Simulation summary

| crystal | space group | case | functional | result |
|---|---|---|---|---|
| Mg3Ti5BiO15 | P1 | middle pair | HSE | length of lattice vector a 7.100 Å; b lattice parameter 9.267 Å; lattice parameter c 9.377 Å; closest separation of the Bi atom pair 3.499 Å |
| MgScAu4Al2 | R-3m | - | r²SCAN | length of lattice vector a 4.557 Å; lattice parameter c 22.87 Å |